DFT results

## MgO, (001)-oriented slab, thickness ~8 Å, Cd replacing the outermost Mg atoms
GLLB-SC results
computed bandgap: 1.62 eV

## SnZn2GeN4 (Pc)
HSE06@PBE results
computed bandgap: 1.88 eV

## Hf2GeSiO8 (I-4), In substituting for Hf (InHf) (site 1 of 2), 1 in every 4 substituted
PBE results
remark: doubtful
substitution energy E_sub: 7.87 eV

## cubic BiRb3
PBE+D3 results
E_form: -0.35 eV atom⁻¹

## BiMn (P63/mmc), (10-10) face, slab thickness = 11.0 Å
PET-OMat-S (machine-learned potential) results
surface energy γ: 0.64 J m-2

## BiSbTe3 (P21/m), two-dimensional structure, 2L
LDA results
EA: 4.68 eV

## Ga2NAs (P3m1), (11-20) surface, 5.4 Å film
PBE results
average nearest-neighbour interatomic distance: 2.058 Å
film thickness measured between the outermost atomic centers: 4.579 Å
separation of the closest pair of atoms: 1.883 Å

## Sn2NbS4Se2 (Cm), two-dimensional structure, 2L
PBE+D3(BJ) results
remark: doubtful
work function Φ: 5.55 eV

## ordered Ta0.5Nb0.5C (P4/mmm), (110) face, slab thickness = 8.9 Å
PBEsol results
remark: doubtful: it includes the strain energy of another functional's geometry
surface energy γ: 1.76 J m-2

## HfTiGe2Si2 (C2), (100) surface, 8.7 Å film
revPBE results
remark: doubtful: it includes the strain energy of another functional's geometry
surface energy γ: 1.39 J m-2

## CrZr4N5 (Immm), neutral missing Zr atom (VZr) (site 1 of 2), 30-atom supercell
PBEsol results
density of electronic states g(E) within roughly 0.4 eV on either side of the Fermi level: 0.285 states/eV per atom
spin polarisation near the Fermi level: 1.73 %
total spin magnetic moment of the cell: 7.921 μB
largest local spin magnetic moment μ_spin: 2.257 μB

## rock-salt LaAs, (001) face, slab thickness = 9.3 Å
PET-OMAD-S (machine-learned potential) results
surface energy γ: 0.49 J m-2